Simulation summary

## monoclinic WAu5 (P2/m)
r2SCAN+D3(BJ) results
remark: doubtful: the cells may be in different spin or electronic states, so their differences needn't come from the stated change
D(E) averaged from about 0.4 eV below to about 0.4 eV above EF: 0.744 states/eV per atom

## trigonal W2AgCuAl8 (P312)
PBEsol results
D(E) averaged from about 0.4 eV below to about 0.4 eV above EF: 0.500 states/eV per atom

## monoclinic HfZrGe2 (Pm)
rev-vdW-DF2 results
D(E) averaged from about 0.4 eV below to about 0.4 eV above EF: 0.369 states/eV per atom

## orthorhombic LaTi2Pd2 (Fmmm)
r2SCAN results
D(E) averaged from about 0.4 eV below to about 0.4 eV above EF: 0.971 states/eV per atom
max. Γ phonon freq. (computed cell): 283.9 cm-1

## orthorhombic SiC (silicon carbide) (Ama2)
HISS results
D(E) averaged from about 0.4 eV below to about 0.4 eV above EF: 0.126 states/eV per atom

## trigonal Ni4Bi3PTe4 (P3m1)
rVV10 results
D(E) averaged from about 0.4 eV below to about 0.4 eV above EF: 0.517 states/eV per atom
isotropic shear modulus μ (Hill approximation): 16.96 GPa
isotropic Young's modulus in the Voigt–Reuss–Hill (VRH) scheme: 45.36 GPa
second-order elastic constant C11: 89.08 GPa
second-order elastic constant C12: 38.18 GPa
second-order elastic constant C13: 31.83 GPa

## Co4Al2InGe (Pmmm)
HSE06 results
D(E) averaged from about 0.4 eV below to about 0.4 eV above EF: 0.327 states/eV per atom
spin polarisation near the Fermi level: -18.38 %
max. atomic spin moment ms: 1.355 μ_B

## Ni3O8 (R-3)
PBEsol results
remark: not the ground state
D(E) averaged from about 0.4 eV below to about 0.4 eV above EF: 0.460 states/eV per atom
spin polarisation near the Fermi level: 19.55 %
isotropic shear modulus μ (Hill approximation): 73.73 GPa
isotropic Young's modulus in the Voigt–Reuss–Hill (VRH) scheme: 190.8 GPa
second-order elastic constant C11: 248.7 GPa
second-order elastic constant C12: 110.6 GPa

## cubic Sn3Pb5 (P-43m)
HSE06 results
D(E) averaged from about 0.4 eV below to about 0.4 eV above EF: 0.151 states/eV per atom
isotropic shear modulus μ (Hill approximation): 16.59 GPa
isotropic Young's modulus in the Voigt–Reuss–Hill (VRH) scheme: 42.68 GPa
max. Γ phonon freq. (computed cell): 145.6 cm-1
mixing enthalpy (reference states: Sn and Pb, both in space group Fd-3m): 32.89 meV per atom
ν (Hill average): 0.286

## Hf4SnPbAs6 (I-42m), +1.6% biaxial strain in the (100) plane
r2SCAN results
remark: doubtful
D(E) averaged from about 0.4 eV below to about 0.4 eV above EF: 0.396 states/eV per atom
strain energy per atom: 7.951 meV per atom

## Ta2Mo2S7Se (P3m1)
HSE12 results
D(E) averaged from about 0.4 eV below to about 0.4 eV above EF: 0.331 states/eV per atom

## orthorhombic Hf6CuAg5 (Cmm2)
r2SCAN results
D(E) averaged from about 0.4 eV below to about 0.4 eV above EF: 0.486 states/eV per atom